compound  space group  system  theory  remark  result  lab value
Re2SSe2Te  P-1  sheet, 1 layer  HISS  -  calculated smallest direct gap 2.163 eV; hole mass (harmonic mean over directions) 0.740 m_e  -
AgBO₂  C2/c  (001) surface plane, 3.8 Å slab  HSE12  -  electron affinity 2.72 eV  -
ScHfN2  R-3m  neutral Hf-on-Sc antisite, 28-atom cell  PBEsol  doubtful  density of states within about 0.4 eV of the Fermi level 0.216 states/eV per atom  -
SrScSb  P4/nmm  (100) surface plane, 6.8 Å slab  HSE06  doubtful: it includes the strain energy of another functional's geometry  surface energy 0.78 J/m²  -
Ru₂Co₃Cu₅  P6̄m2  -  PBEsol  -  density of states within about 0.4 eV of the Fermi level 0.826 states/eV per atom; spin polarisation near the Fermi level -11.22 %; largest spin moment on one atom 1.270 μB  -
RuCoCuAl  F-43m  (110) surface, 6.1 Å film  HSE06  -  calculated band gap 0.00 eV  -
MgTiCuIn  P4mm  (110) surface plane, 8.5 Å slab  BEEF-vdW  -  calculated band gap 0.00 eV  -
Si2S3Se  Cm  As substituting for S (site 2 of 3), 1 in 24  LDA  -  net spin moment of the cell 1.001 μB; largest spin moment on one atom 0.309 μB  -
CaYRhPd  F4̄3m  Pd-site Li, substitution level 1/8  r2SCAN  -  lattice constant a 6.909 Å; mean distance from the doped site to its 8 nearest neighbours 3.048 Å; change in volume per atom 0.739 %  -
ZrPtGa₂  Pnma  (001) surface plane, 14.8 Å slab  r2SCAN  -  surface energy 1.91 J/m²  -
8H-SiC  P63mc  Sn substituting for Si (site 4 of 4), 12.5% Sn  PBEsol+D3  -  calculated widest gap near the Fermi level 0.347 eV; calculated gap between filled and empty levels 0.347 eV  undoped SiC (8H, P63mc): band gap 2.86 eV (indirect, exciton gap)
MgSiO₃ post-perovskite  -  -  HSE06  -  calculated band gap 7.10 eV  MgSiO3 (enstatite, Pbca): band gap 8.8 eV (300 K, normal-incidence specular reflectance)